Calculated properties

Calculations on orthorhombic RuLa$_2$Ba [Pmmn, no. 59] with DFT (r2SCAN) yield a per-atom electron population of the occupied Ru(4d) states of 7.4 and an E$_F$-referenced center of mass of the occupied Ru 4d partial DOS of -2.20 eV.